Task: estimate the DFT-PBEsol result for the (100) face of Sr4MgZnN4 (Cmmm, no. 65) (5.4 Å slab).
Answer: CBM depth below vacuum 2.72 eV

Q: What does PBE0@PBE give for the (110) face of BaSrO2 (P4/mmm, no. 123) (8.0 Å slab)?
A: The CBM depth below vacuum is 0.74 eV.

Q: What does DFT-PBE give for the (101) surface of TlSe (I4/mcm) (5.2 Å film)?
A: The CBM depth below vacuum is 3.81 eV.

Task: estimate the DFT-PBEsol result for an isolated sheet of Pb2SSe (remark: doubtful).
Answer: CBM depth below vacuum 3.11 eV